Calculated properties

tetragonal SrTiO3 (I4/mcm), Mg_Ti, 1 in 8 by GAM (remark: doubtful) -> net spin moment of the cell 0.303 μB, largest spin moment on one atom 0.036 μB
Sc4PdZnGa2, thin film exposing the (11-20) face, about 9 Å thick ({110} on the underlying cubic axes) by r2SCAN -> calculated band gap 0.00 eV